{"formula": "Sc2FePt", "sg": "P4/mmm", "case": "(110) surface, 11.2 Å film", "xc": "r2SCAN", "average DOS within approximately ±0.2 eV of the Fermi level [states/eV per atom]": 0.653, "spin polarization around the Fermi energy [%]": -10.25, "largest local magnetic moment (spin contribution) [Bohr magnetons]": 2.859}
{"formula": "LaAuAl", "sg": "Imm2", "xc": "r2SCAN", "average DOS within approximately ±0.2 eV of the Fermi level [states/eV per atom]": 0.525}
{"formula": "Ti2W2CN", "sg": "I-4m2", "case": "(100) surface plane, slab thickness = 6.3 Å", "xc": "optPBE-vdW", "average DOS within approximately ±0.2 eV of the Fermi level [states/eV per atom]": 0.704}
{"formula": "calcium ruthenium silicide Ca2RuSi2", "sg": "C2/m", "xc": "optPBE-vdW", "average DOS within approximately ±0.2 eV of the Fermi level [states/eV per atom]": 0.522}
{"formula": "vanadium nickel silicide V2NiSi2", "sg": "C2/m", "case": "(001) surface plane, slab thickness = 7.6 Å", "xc": "HSE06", "average DOS within approximately ±0.2 eV of the Fermi level [states/eV per atom]": 0.354}
{"formula": "CoAuIn3", "sg": "P3m1", "case": "(11-20) surface, 9.0 Å film", "xc": "r2SCAN+rVV10", "average DOS within approximately ±0.2 eV of the Fermi level [states/eV per atom]": 0.513}
{"formula": "Hf-Ga-Bi compound Hf6GaBi2", "sg": "P-62m", "case": "(10-10) surface plane, slab thickness = 6.6 Å", "xc": "HSE12s", "average DOS within approximately ±0.2 eV of the Fermi level [states/eV per atom]": 0.702}
{"formula": "copper vanadium sulfide Cu2VS4", "sg": "P-42m", "case": "isolated sheet, 1-layer", "xc": "optB86b-vdW", "average DOS within approximately ±0.2 eV of the Fermi level [states/eV per atom]": 0.952}
{"formula": "zirconium(IV) telluride", "sg": "P6_3mc", "case": "isolated sheet, thickness of 2 layers", "xc": "LDA", "average DOS within approximately ±0.2 eV of the Fermi level [states/eV per atom]": 0.319}
{"formula": "Ni-Au-Zn compound Ni2AuZn", "sg": "I-4m2", "case": "(100) surface plane, slab thickness = 7.5 Å", "xc": "PBEsol", "average DOS within approximately ±0.2 eV of the Fermi level [states/eV per atom]": 1.254}
{"formula": "SrMg2Ag", "sg": "Cmcm", "case": "(001) surface, 4.2 Å film", "xc": "mTASK", "average DOS within approximately ±0.2 eV of the Fermi level [states/eV per atom]": 0.543}
{"formula": "lanthanum nickel silicide LaNi3Si2", "sg": "P6_3/mmc", "case": "(10-10) surface plane, slab thickness = 3.4 Å", "xc": "r2SCAN", "average DOS within approximately ±0.2 eV of the Fermi level [states/eV per atom]": 1.037}
{"formula": "Pt-Cu compound Pt3Cu4", "sg": "I4/mmm", "case": "(100) surface plane, slab thickness = 5.5 Å", "xc": "HSE06", "average DOS within approximately ±0.2 eV of the Fermi level [states/eV per atom]": 0.198}
{"formula": "Ca5Zn4Ge", "sg": "P4/mmm", "case": "(110) surface, 5.1 Å film", "xc": "PBEsol", "average DOS within approximately ±0.2 eV of the Fermi level [states/eV per atom]": 0.681}
{"formula": "Sc2TeS", "sg": "R3m", "case": "(11-20) surface plane, slab thickness = 5.6 Å", "xc": "WC", "average DOS within approximately ±0.2 eV of the Fermi level [states/eV per atom]": 0.725}
{"formula": "Y-Zn-Sn compound Y4Zn3Sn", "sg": "R-3m", "case": "(10-10) surface plane, slab thickness = 5.8 Å", "xc": "WC", "average DOS within approximately ±0.2 eV of the Fermi level [states/eV per atom]": 1.062}
{"formula": "Li-Mo-Os-Al compound LiMoOsAl", "sg": "F-43m", "case": "(110) surface plane, slab thickness = 4.3 Å", "xc": "r2SCAN+SOC", "average DOS within approximately ±0.2 eV of the Fermi level [states/eV per atom]": 0.837}
{"formula": "Ta-W-Mn compound Ta2WMn", "sg": "P4/mmm", "case": "(110) surface plane, slab thickness = 4.4 Å", "xc": "WC", "average DOS within approximately ±0.2 eV of the Fermi level [states/eV per atom]": 1.368, "spin polarization around the Fermi energy [%]": -18.43, "largest local magnetic moment (spin contribution) [Bohr magnetons]": 1.453}
{"formula": "Ta-Nb-Mn compound TaNb4Mn5", "sg": "P4/mmm", "case": "(101) surface plane, slab thickness = 11.9 Å", "xc": "PBEsol", "average DOS within approximately ±0.2 eV of the Fermi level [states/eV per atom]": 0.806}
{"formula": "barium nickel zinc arsenide BaNiZnAs2", "sg": "I-4m2", "case": "(100) surface plane, slab thickness = 6.1 Å", "xc": "vdW-DF", "average DOS within approximately ±0.2 eV of the Fermi level [states/eV per atom]": 0.744}
{"formula": "La-Ir-Ni-Zn compound La3IrNi2Zn3", "sg": "P-62m", "case": "(10-10) surface plane, slab thickness = 12.3 Å", "xc": "PBEsol", "average DOS within approximately ±0.2 eV of the Fermi level [states/eV per atom]": 0.726}
{"formula": "Au-Ag compound Au3Ag4", "sg": "C2/m", "xc": "r2SCAN+rVV10", "average DOS within approximately ±0.2 eV of the Fermi level [states/eV per atom]": 0.252}
{"formula": "Mn-Fe-Pt-Ni compound Mn4FePtNi4", "sg": "P4/m", "xc": "PBEsol+SOC", "average DOS within approximately ±0.2 eV of the Fermi level [states/eV per atom]": 0.798, "largest local magnetic moment (spin contribution) [Bohr magnetons]": 3.448, "maximum absolute m_orb over all atomic sites [Bohr magnetons]": 0.065}
{"formula": "Zr-Nb-Mo compound ZrNb2Mo", "sg": "P4/mmm", "xc": "LDA", "average DOS within approximately ±0.2 eV of the Fermi level [states/eV per atom]": 1.198, "average Fermi velocity [10⁵ m/s]": 4.236}